An O vacancy with added 2 H (charge -2; 0.1 Å into the amorphous SiO2 from the interface; nearest its centre are Si at 1.0 Å, H at 1.4 Å and H at 1.5 Å) in a stack of o-Hf₀.₅Zr₀.₅O₂(100) on a-SiO₂ was studied in PBEsol on HSE06 geometries (remark: atoms' shifts narrowly missed their lab check; one small model of the interface; the alloy is an ordered stand-in), where its defect-induced Si 2p BE shift in the initial-state approximation (one atom, 3.9 Å from the defect center) equals -0.86 eV.
H_i near the HfO₂/SiO₂/Si₀.₇₅Ge₀.₂₅(001) interface (Si₀.₇₅Ge₀.₂₅ strained to Si) (0.0 Å into the Si0.75Ge0.25 from interface 1, the upper (001) face of Si0.75Ge0.25 against SiO2, bonded to 1 Ge + 1 Si at charge +1, bonded to 1 Si at charge -1) was studied in DFT-HSE06 (remark: one site in one model; this method missed its lab check), where its E(0/-1) − EV, with EV of Si₀.₇₅Ge₀.₂₅ equals 0.70 eV, its EC − Et (0/-1, Si₀.₇₅Ge₀.₂₅) equals 0.21 eV, its (0/-1) charge transition level above the a-SiO₂ VBM equals 4.92 eV, its (0/-1) charge transition level below the CBM of amorphous SiO₂ equals 2.55 eV, its (0/-1) charge transition level above the a-HfO₂ VBM equals 4.16 eV and its (0/-1) charge transition level below the CBM of amorphous HfO₂ equals 1.40 eV.